Calculated properties

Q: What does DFT (LDA) give for W2MoO9 in P4/mmm, tetragonal (remark: doubtful: it includes the strain energy of another functional's geometry)?
A: The heat of formation is -2.37 eV per atom.

Task: estimate the DFT (LDA) result for ZnS in P6_3mc, hexagonal (starting from P63mc structure 1) (remark: doubtful: it includes the strain energy of another functional's geometry).
Answer: heat of formation -0.94 eV per atom
In the lab, ZnS (phase not stated) shows a formation enthalpy of -205.6 kJ/mol (298 K).

Task: estimate the DFT (r2SCAN) result for ordered In0.5Al0.5As0.5Sb0.5 in Pm, monoclinic.
Answer: heat of formation -0.34 eV per atom

Task: estimate the DFT (LDA) result for In2GaAl3N6 in Cm, monoclinic.
Answer: heat of formation -1.05 eV per atom

Task: estimate the LAK result for AgCu3Ni2Sn2 in Pmm2, orthorhombic (remark: doubtful: it includes the strain energy of another functional's geometry).
Answer: heat of formation 0.16 eV per atom

Q: What does DFT (r2SCAN) give for W2O3Te3 in Cmmm, orthorhombic (remark: doubtful: it includes the strain energy of another functional's geometry)?
A: The heat of formation is -0.89 eV per atom.

Task: estimate the MACE-MPA-0 (machine-learned potential) result for Ir2NiAg2Cu7 in Pmm2, orthorhombic.
Answer: heat of formation 0.16 eV per atom

Q: What does SCAN give for B3AlP2As2 in Cm, monoclinic (remark: doubtful: it includes the strain energy of another functional's geometry)?
A: The heat of formation is -0.17 eV per atom.

Task: estimate the PBE+D3 result for ordered Sn0.5Ge0.5Sb2Te4 in P1, triclinic (remark: doubtful: it includes the strain energy of another functional's geometry).
Answer: heat of formation -0.06 eV per atom

Q: What does DFT-PBE give for Ga2CS in R3m, rhombohedral?
A: The heat of formation is -0.06 eV per atom.

Task: estimate the AM05 result for NbCo2Al in P4/mmm, tetragonal.
Answer: heat of formation -0.38 eV per atom

Q: What does PET-MAD-S 1.6 (machine-learned potential) give for LiAlTaP3 in Ama2, orthorhombic?
A: The heat of formation is -0.44 eV per atom.